Computed values

Crystal	Case	Method	VBM depth below vacuum [eV]
ordered Sb2Se1.5Te1.5	ultrathin sheet, uniaxial strain of +2.25% parallel to the shortest primitive vector	GGA-PBE	5.3